According to DFT (r2SCAN), Ba<sub>2</sub>Zr<sub>7</sub>O<sub>16</sub> in R-3 (T/K = 300) has a median free path of the heat carriers of 36 nm, a median heat-carrier speed of 3.5 km/s and a median phonon lifetime (heat-carrying modes) of 9.1 ps.
According to DFT (r2SCAN), B20 RhSn (T/K = 600) has a median free path of the heat carriers of 5.7 nm, a median heat-carrier speed of 2.1 km/s and a median phonon lifetime (heat-carrying modes) of 2.5 ps.
According to r2SCAN+U, InCrTeO6 in P-31c (at 300 K) has a median free path of the heat carriers of 85 nm, a median heat-carrier speed of 3.4 km/s and a median phonon lifetime (heat-carrying modes) of 24 ps.
At the DFT (r2SCAN) level, Zn<sub>5</sub>In<sub>2</sub>S<sub>8</sub> in I-4m2 (T/K = 300) shows a median free path of the heat carriers of 150 nm, a median heat-carrier speed of 2.5 km/s and a median phonon lifetime (heat-carrying modes) of 57 ps.
According to DFT (r2SCAN), Ta<sub>2</sub>O<sub>5</sub> in Pmmn (T/K = 300) has a median free path of the heat carriers of 16 nm, a median heat-carrier speed of 4.1 km/s and a median phonon lifetime (heat-carrying modes) of 4.1 ps.
At the DFT (r2SCAN) level, TiSnGeO<sub>6</sub> in P-31c (T/K = 600) shows a median free path of the heat carriers of 32 nm, a median heat-carrier speed of 4.1 km/s and a median phonon lifetime (heat-carrying modes) of 6.1 ps.
At the DFT (r2SCAN) level, rock salt LiH (T/K = 300) shows a median free path of the heat carriers of 23 nm, a median heat-carrier speed of 6.5 km/s and a median phonon lifetime (heat-carrying modes) of 3.7 ps.
At the DFT (r2SCAN) level, BaPdF<sub>4</sub> in I4/mcm (T/K = 300) shows a median free path of the heat carriers of 27 nm, a median heat-carrier speed of 1.8 km/s and a median phonon lifetime (heat-carrying modes) of 13 ps.
According to DFT (r2SCAN), double perovskite LiBa<sub>2</sub>ReO<sub>6</sub> (T/K = 300) has a median free path of the heat carriers of 11 nm, a median heat-carrier speed of 2.3 km/s and a median phonon lifetime (heat-carrying modes) of 5.0 ps.
According to DFT (r2SCAN), BaSi(PO<sub>4</sub>)<sub>2</sub> in C2/m (T/K = 600) has a median free path of the heat carriers of 2.3 nm, a median heat-carrier speed of 3.1 km/s and a median phonon lifetime (heat-carrying modes) of 0.69 ps.
At the DFT (r2SCAN) level, YAsO<sub>3</sub> in R3m (T/K = 600) shows a median free path of the heat carriers of 25 nm, a median heat-carrier speed of 2.4 km/s and a median phonon lifetime (heat-carrying modes) of 7.9 ps.
At the DFT (r2SCAN) level, ScCrN<sub>2</sub> in R-3m (T/K = 600) shows a median free path of the heat carriers of 30 nm, a median heat-carrier speed of 5.0 km/s and a median phonon lifetime (heat-carrying modes) of 5.9 ps.